{"compound": "underdense amorphous InGaZnO4 of density 5.53 g/cm³", "system": "In atom (bonded to 4 O; 3.28 Å from the defect) at an O vacancy holding one H (charge +1; as H on metal; the missing O was bonded to 1 In, 1 Ga and 2 Zn; nearest metals Ga at 1.9 Å, Zn at 2.0 Å, In at 2.3 Å, Zn at 2.6 Å and Ga at 3.5 Å)", "method": "DFT-r2SCAN", "remark": "not checked against measurements; a learned potential made the glass; without the cell's charged background, about 0.2 eV higher per unit of positive charge; with the core hole its sign may differ", "initial-state In 1s binding-energy shift (relative to its element's mean in the defect-free film) [eV]": 0.21, "initial-state In 1s binding-energy shift (relative to the same atom without the defect) [eV]": 0.07}
{"compound": "amorphous In2O3", "system": "In atom (bonded to 5 O; 3.00 Å from the defect) at interstitial H (charge -1; as a hydroxyl; nearest metals In at 2.9 Å, In at 2.9 Å, In at 2.9 Å, In at 3.0 Å and In at 3.0 Å)", "method": "DFT-r2SCAN", "remark": "not checked against measurements; a learned potential made the glass; it may ionize in a larger cell; metals trap two of the electrons, and in HSE06 such forms are almost never as stable as charge +1; includes a lasting rearrangement of the glass; without the cell's charged background, about 0.2 eV higher per unit of positive charge; with the core hole its sign may differ", "initial-state In 1s binding-energy shift (relative to its element's mean in the defect-free film) [eV]": 0.13, "initial-state In 1s binding-energy shift (relative to the same atom without the defect) [eV]": -0.19}
{"compound": "amorphous indium gallium zinc oxide with an atomic ratio of In:Ga:Zn = 2:1:1", "system": "In atom (bonded to 5 O and 1 H; to 5 O without the defect; 2.24 Å from the defect) at an O vacancy holding one H (charge -1; as H on metal; the missing O was bonded to 3 In and 1 Zn; nearest metals Zn at 1.9 Å, In at 2.2 Å, In at 2.2 Å, In at 2.8 Å and Zn at 3.5 Å)", "method": "DFT-r2SCAN", "remark": "not checked against measurements; a learned potential made the glass; it may ionize in a larger cell; metals trap two of the electrons, and in HSE06 such forms are almost never as stable as charge +1; without the cell's charged background, about 0.2 eV higher per unit of positive charge; with the core hole its sign may differ", "initial-state In 1s binding-energy shift (relative to its element's mean in the defect-free film) [eV]": -0.04, "initial-state In 1s binding-energy shift (relative to the same atom without the defect) [eV]": -0.14}
{"compound": "amorphous In-Ga-Zn oxide (In:Ga:Zn = 4:2:3)", "system": "In atom (bonded to 5 O; to 6 O without the defect; 2.56 Å from the defect) at an O vacancy holding two H (charge 0; as two H on metals; the missing O was bonded to 4 In; nearest metals In at 2.1 Å, In at 2.2 Å, In at 2.6 Å, In at 2.6 Å and In at 3.3 Å)", "method": "DFT-r2SCAN", "remark": "not checked against measurements; a learned potential made the glass; with the core hole its sign may differ", "initial-state In 1s binding-energy shift (relative to its element's mean in the defect-free film) [eV]": -0.23, "initial-state In 1s binding-energy shift (relative to the same atom without the defect) [eV]": 0.24}
{"compound": "amorphous indium gallium zinc oxide with an atomic ratio of In:Ga:Zn = 10:1:1", "system": "In atom (bonded to 5 O; 2.81 Å from the defect) at interstitial H (charge -1; as a hydroxyl; nearest metals In at 2.6 Å, In at 2.6 Å, In at 2.8 Å, In at 2.9 Å and In at 3.0 Å)", "method": "DFT-r2SCAN", "remark": "not checked against measurements; a learned potential made the glass; it may ionize in a larger cell; metals trap two of the electrons, and in HSE06 such forms are almost never as stable as charge +1; includes a lasting rearrangement of the glass; without the cell's charged background, about 0.2 eV higher per unit of positive charge; with the core hole its sign may differ", "initial-state In 1s binding-energy shift (relative to its element's mean in the defect-free film) [eV]": 0.09, "initial-state In 1s binding-energy shift (relative to the same atom without the defect) [eV]": -0.07}